At the DFT-PBE level, SnAg8Se6 [Pmn21, no. 31] (+3% biaxial strain parallel to (001)) shows a strain energy E_s of 5.165 meV/atom and an average in-plane stress (tensile positive) of 1.170 GPa.

According to GFN1-xTB (tight binding), AlB4N4P [R3m, no. 160] ((0001) plane strained biaxially by +1.5%, remaining dimensions unchanged) has a strain energy E_s of 5.813 meV/atom and an average in-plane stress (tensile positive) of 7.449 GPa.

At the PET-OMat-S+D3(BJ) (machine-learned potential) level, Sc2In2GaN5 [R3m] (+0.75% biaxial strain in the (0001) plane) shows a strain energy E_s of 1.721 meV/atom and an average in-plane stress (tensile positive) of 3.134 GPa.

According to non-SCC DFTB (tight binding), SiO2 (silicon dioxide) [Cc, no. 9] (uniaxial strain ε = +3% along [010]) has a strain energy E_s of 1.450 meV/atom and a uniaxial stress σ (positive in tension) of 0.859 GPa.

At the PET-MAD-S 1.6 (machine-learned potential) level, Pt2Si3 [P63/mmc, no. 194] (+2.4% biaxial strain parallel to (0001)) shows a strain energy E_s of 14.21 meV/atom and an average in-plane stress (tensile positive) of 5.767 GPa.

At the SevenNet-l3i5 (machine-learned potential) level, MgSc6HfO12 [C2] (-0.5% biaxial strain in the (001) plane) shows a strain energy E_s of 0.371 meV/atom and an average in-plane stress (tensile positive) of -0.830 GPa.

At the MACE-MPA-0 (machine-learned potential) level, Ni2Pt2GeSi3 [Pm, no. 6] (+2% biaxial strain parallel to (100)) shows a strain energy E_s of 6.797 meV/atom and an average in-plane stress (tensile positive) of 3.746 GPa.

According to PBE+D3(BJ), SnGeS4 [P2/m, no. 10] (+6.75% shear, axes [010] and [001]) has a strain energy E_s of 15.42 meV/atom and a σ_shear of 3.498 GPa.

According to DFT-PBE, InGaP2 [Pmn21] (-0.75% biaxial strain in the (001) plane) has a strain energy E_s of 0.885 meV/atom and an average in-plane stress (tensile positive) of -0.809 GPa.

According to DFT-PBE, B2 HgMn ((111) plane strained biaxially by +3%, remaining dimensions unchanged) (remark: doubtful) has a strain energy E_s of 16.49 meV/atom.

At the PET-OMAD-S (machine-learned potential) level, TiCrC2 [R-3m] (+1.5% biaxial strain in the (11-20) plane) shows a strain energy E_s of 7.303 meV/atom and an average in-plane stress (tensile positive) of 8.654 GPa.

At the SevenNet-l3i5 (machine-learned potential) level, Zn4MgO5 [Cm, no. 8] (+1% biaxial strain parallel to (100)) shows a strain energy E_s of 1.386 meV/atom and an average in-plane stress (tensile positive) of 1.799 GPa.

According to DFT-PBEsol, Hf3ZrO8 [P-42m] (+1% uniaxial strain along [001]) has a strain energy E_s of 0.993 meV/atom and a uniaxial stress σ (positive in tension) of 2.885 GPa.

At the DFT-PBEsol level, willemite-II Si3N4 [I-43d] (+2.4% biaxial strain in the (111) plane) shows a strain energy E_s of 19.99 meV/atom and an average in-plane stress (tensile positive) of 13.63 GPa.

According to MACE-MPA-0 (machine-learned potential), TlGaTe2 (thallium gallium ditelluride) [I4/mcm, no. 140] (uniaxial strain ε = -1.5% along [001]) has a strain energy E_s of 1.432 meV/atom and a uniaxial stress σ (positive in tension) of -0.931 GPa.

At the SevenNet-l3i5+D3(BJ) (machine-learned potential) level, Mg4ZnO5 [R-3m] (+1.5% biaxial strain in the (10-10) plane) shows a strain energy E_s of 4.117 meV/atom and an average in-plane stress (tensile positive) of 4.546 GPa.

According to GFN1-xTB (tight binding), Ga3AlN4 [P3m1, no. 156] (uniaxial strain ε = -2.25% along [11-20]) has a strain energy E_s of 2.982 meV/atom and a uniaxial stress σ (positive in tension) of -3.318 GPa.

According to rigid-ion Morse (force field), Zn2Mg5O7 [C2/m, no. 12] (uniaxial strain ε = +4.5% along [010]) has a strain energy E_s of 11.55 meV/atom and a uniaxial stress σ (positive in tension) of 8.043 GPa.

According to DFT-PBE, cubic perovskite lanthanum aluminum oxide ((001) plane strained biaxially by +2.4%, remaining dimensions unchanged) has a strain energy E_s of 17.07 meV/atom and an average in-plane stress (tensile positive) of 9.512 GPa.

According to PET-MAD-S 1.6 (machine-learned potential), GaBPSb [P3m1] (+0.8% biaxial strain in the (10-10) plane) has a strain energy E_s of 1.701 meV/atom and an average in-plane stress (tensile positive) of 1.702 GPa.

According to SevenNet-0 (machine-learned potential), Cr2Mo4CN5 [P3m1, no. 156] (-2.4% biaxial strain parallel to (0001)) has a strain energy E_s of 15.40 meV/atom and an average in-plane stress (tensile positive) of -11.98 GPa.

According to MACE-MPA-0 (machine-learned potential), K2Cs [P63/mmc, no. 194] ((0001) plane strained biaxially by -3%, remaining dimensions unchanged) has a strain energy E_s of 6.695 meV/atom and an average in-plane stress (tensile positive) of -0.410 GPa.

At the PET-OMat-S (machine-learned potential) level, pyrite-type zinc diselenide [Pa-3, no. 205] (uniaxial strain ε = -1% along [110]) shows a strain energy E_s of 0.446 meV/atom and a uniaxial stress σ (positive in tension) of -0.676 GPa.

According to PET-OMat-S+D3(BJ) (machine-learned potential), Sb2Te3 (antimony tritelluride) [R-3m, no. 166] (-1% biaxial strain parallel to (0001)) has a strain energy E_s of 0.896 meV/atom and an average in-plane stress (tensile positive) of -0.486 GPa.

At the PET-MAD-S 1.6 (machine-learned potential) level, ZnCuMg [Imma, no. 74] (+1.6% biaxial strain parallel to (001)) shows a strain energy E_s of 3.541 meV/atom and an average in-plane stress (tensile positive) of 2.311 GPa.

According to PET-MAD-S 1.6 (machine-learned potential), Ti3ZrSr4O12 [Pmmm, no. 47] (+0.5% biaxial strain parallel to (010)) has a strain energy E_s of 0.727 meV/atom and an average in-plane stress (tensile positive) of 1.776 GPa.

At the CHGNet 0.3.0 (machine-learned potential) level, RuFe [Pm-3m, no. 221] ((001) plane strained biaxially by +2%, remaining dimensions unchanged) shows a strain energy E_s of 7.882 meV/atom and an average in-plane stress (tensile positive) of 5.196 GPa.

At the DFT-PBE level, an atomically thin sheet of SnHfSe2Te2 (under an in-plane biaxial strain of +4.8%) shows a strain energy E_s of 36.58 meV/atom and an average in-plane stress σ_2D (+ tensile, − compressive) of 2.444 N/m.

At the DFT (r2SCAN) level, zinc-blende HgSe [F-43m] (+4.5% biaxial strain in the (001) plane) shows a strain energy E_s of 11.90 meV/atom and an average in-plane stress (tensile positive) of 1.422 GPa.

According to GFN1-xTB (tight binding), AlIn5N6 [R3, no. 146] ((0001) plane strained biaxially by -3.6%, remaining dimensions unchanged) has a strain energy E_s of 26.39 meV/atom and an average in-plane stress (tensile positive) of -7.719 GPa.

At the SevenNet-l3i5 (machine-learned potential) level, Ruddlesden–Popper Ir2Sr3O7 [Ccce, no. 68] (uniaxial strain ε = -2% along [100]) shows a strain energy E_s of 1.822 meV/atom and a uniaxial stress σ (positive in tension) of -2.123 GPa.

According to DFT-PBEsol, NiPdFe2 [P4/mmm, no. 123] (+3% biaxial strain parallel to (001)) (remark: doubtful) has a strain energy E_s of 18.56 meV/atom.